When the gas-phase dissociative electron attachment e⁻ + ScCl2(NiPr2) → ScCl2 + NiPr2⁻ is calculated with ωB97M-V//ωB97X-D3(BJ) (remark: not checked against measurements), the thermochemical threshold at 0 K is 3.21 eV.
We ran PBEsol on r2SCAN+rVV10 geometries on a polar orthorhombic Hf0.5Zr0.5O2(111) thin film (space group Pca2_1) with iridium (111) top and bottom electrodes shorted together (6 cation planes thick, ordered alloy, fcc Ir strained to fit the film, abrupt single-domain model, polarization counted from cubic fluorite, with 1/2 O removed and 1/2 N added for each outermost cation at its top interface, at the top electrode) (remark: the same calculation in r2SCAN+rVV10 missed its lab check; includes any change in the interface's bonding) and found that its switching-induced shift of the electron injection barrier (P away from minus toward the electrode) is 0.22 eV.
When a Ga atom (bonded to 5 O; 3.67 Å from the defect) at an O vacancy with one H 3.6 Å away (charge -1; as H on metal; the missing O was bonded to 3 In; the metals nearest to the vacant site are Ga at 1.7 Å, In at 1.7 Å, In at 2.3 Å, In at 3.1 Å and In at 3.1 Å) in amorphous In-Ga-Zn oxide (In:Ga:Zn = 3:1:1) is calculated with DFT-r2SCAN (remark: not checked against measurements; a learned potential made the glass; it may ionize in a larger cell; metals trap two of the electrons, and in HSE06 such forms are almost never as stable as charge +1; without the cell's charged background, about 0.2 eV higher per unit of positive charge; with the core hole its sign may differ), the Ga 1s binding energy shift without final-state effects, relative to the Ga average in the defect-free film is 0.11 eV and the Ga 1s binding energy shift in the initial-state approximation, relative to the same atom without the defect is 0.02 eV.
When Si on Mo's site beside a vacancy of S in free-standing monolayer 2H-MoS2 is calculated with r2SCAN+rVV10 + SOC (remark: such values missed their lab check), the ε(0/+1) − Ev is 0.07 eV, the Ec − ε(0/+1) is 1.66 eV, the (+1/0) transition level referenced to vacuum is -6.05 eV, the ε(-1/0) − Ev is 1.24 eV, the Ec − ε(-1/0) is 0.49 eV and the (0/-1) transition level referenced to vacuum is -4.88 eV.
When an O atom (neighbours Zn at 1.87 Å (which has 3 O), Zn at 1.94 Å (4 O), Zn at 2.03 Å (4 O), Zn at 2.14 Å (4 O); 2.28 Å from the defect) at an O vacancy (charge +2; the missing O was bonded to 1 In and 2 Zn; nearest metals Zn at 2.1 Å, Zn at 2.1 Å, In at 2.5 Å, In at 3.4 Å and Zn at 3.5 Å) in amorphous In-Zn oxide (In:Zn = 1:1) is calculated with r2SCAN with a full core hole (remark: such values missed their lab check; a learned potential made the glass), the O K-edge onset energy relative to that of the same atom in the defect-free cell is -0.19 eV and the centre-of-gravity shift of the O K-edge absorption spectrum with respect to the same atom in the defect-free cell is -0.05 eV.
When O-site vacancy in 5:1 In:Hf amorphous oxide (cation atomic ratio) (site mean) is calculated with DD-PBE0 + transition-state theory with r2SCAN prefactors (remark: a learned potential made the glass; not checked against measurements; leaves out hops that are too fast for the theory, which lowers the mean), the log10 of the vacancy jump rate in Hz at 100 °C, lowest-barrier jump, charge state +2 is 4.7, the log10 of the vacancy jump rate in Hz at 250 °C, lowest-barrier jump, charge state +2 is 7.0 and the log10 of the vacancy jump rate in Hz at 400 °C, lowest-barrier jump, charge state +2 is 8.1.
We ran r2SCAN+rVV10 on the reaction SiH4(g) → SiH3* + H* (dissociative adsorption; SiH3 goes to the Ge atom and H to the B atom) at the two atoms of one dimer (bare Ge and bare B) on clean Ge(001)-(2×1) (2.56 nm² slab cell) (remark: the saddle covers only a later part of the step) and found that its d(Si–Ge) at the TS (bond formed) is 2.62 angstrom, its d(H–B) at the TS (bond formed) is 1.23 angstrom, its TS bond length of the Si–H bond that is cleaved is 1.93 angstrom and its lower bound on ν‡ (imaginary mode, absolute value) is 95 cm-1.
We ran optB88-vdW//rev-vdW-DF2 on the reaction dmap* + HI* → Hdmap* + I* on Cu(111) (Hdmap: 1-dimethylamino-2-propanol, dmap: 1-dimethylamino-2-propoxide) (remark: the same calculation in rev-vdW-DF2 missed its lab check; a lower path, on which other bonds change too, may exist) and found that its activation barrier from reactants adsorbed at infinite separation is 0.38 eV.